wolframite-type magnesium molybdate, lead replacing molybdenum, 1 out of 4 by PBEsol -> total magnetization of the cell 2 μB, largest on-site spin moment 0.442 μB
BaMgCu2 (R-3m), Ga substituting for Mg, 1 in 8 by r²SCAN+rVV10 -> mean density of states in a window of roughly ±0.4 eV centred on E_F 0.516 states/eV per atom
Ti5In2Sb (I4/mmm), neutral Sb vacancy, 32-atom cell by LDA -> mean density of states in a window of roughly ±0.4 eV centred on E_F 1.099 states/eV per atom
In2GaAl3Sb6 (P2), Sn substituting for In, 1 in 4 by HSE06 -> computed width of the largest electronic gap close to E_F 0.574 eV, computed ε(lowest unoccupied) − ε(highest occupied) 0.000 eV
Ti2VGe2 (P4/mbm), neutral Ti-on-Ge antisite, 30-atom cell by MS0 -> mean density of states in a window of roughly ±0.4 eV centred on E_F 0.670 states/eV per atom
Y2Pd6B (R-3m), (0001) surface, 4.6 Å film by HSE12s -> E_vac − E_F 4.09 eV
PdWP2 (P63/mmc), C substituting for P, 1 in 16 by r²SCAN+SOC (remark: doubtful: it includes the strain energy of another functional's geometry) -> substitution energy 2.01 eV
CaPdAuAg (I-4m2) by PBEsol -> θ_D from the mean sound velocity 243.9 K